Simulation summary

crystal & system & functional & remark & result \\
\hline
Si(111), with one H on each top Si atom & etch step (*Si)Ge(OH)3 + H2O(g) → *SiH + Ge(OH)4(g) (H2O breaking the last Ge-Si back bond), 1.15 nm² cell & rev-vdW-DF2//r2SCAN+rVV10 & not checked against measurements & adsorption energy before reaction (negative if bound) -0.45 eV; ΔEr from isolated reactants to desorbed products 0.33 eV; energy of reaction from the isolated reactants to the adsorbed products, without desorption 0.09 eV; E_des(product) 0.24 eV \\
α-cristobalite SiO2(101) terminated by 4.9 non-geminal single silanol groups per nm² & reaction O-SiH2(NHtBu)* + H2O → O-SiH2(OH)* + tBuNH2 (co-reactant's ligand exchange; following O-H* + SiH2(NHtBu)2 → O-SiH2(NHtBu)* + tBuNH2; the grafted Si is bonded to one O of the surface), periodic surface cell, 1.63 nm² & r2SCAN+rVV10 & not checked against measurements & adsorption energy before reaction (negative if bound) -0.76 eV; reaction energy after desorption of the gaseous product, relative to the separated reactants -0.34 eV; energy of reaction from isolated reactants to adsorbed products, before any product desorbs -1.24 eV; energy required to desorb the gaseous product 0.89 eV \\
otherwise H-terminated Si(001)-(2×1) & reaction SiCl2(g) → SiCl2* (addition to dangling bonds; the Si atom bridges the two sites) at the two atoms of one dimer (bare Ge and bare Ge), periodic surface cell, 2.36 nm² & HSE06-D3(BJ)//r2SCAN+rVV10 & not checked against measurements; one of the step's bonds has already formed & adsorption energy before reaction (negative if bound) -1.51 eV \\